1. Rh₃Ni₇(110) surface [C2/m], 13.8 Å film: MACE-MPA-0 (machine-learned potential) γ_surf 2.3 J m-2
2. ordered Ga₁.₅Al₀.₅NP [Cm]: HSE06 computed E_g 0.0 eV
3. zinc-blende cadmium selenide, Au-on-Cd substitution, 1 in 16: PBEsol ΔE_sub 2.0 eV
4. ordered In₀.₅Ga₀.₅P(11-20) surface [R-3m], 8.0 Å film: r2SCAN computed smallest direct gap 1.133 eV; vs experiment: bulk In0.5Ga0.5P (alloy, F-43m): band gap 1.9 eV (298 K, direct, random alloy (disordered Ga/In))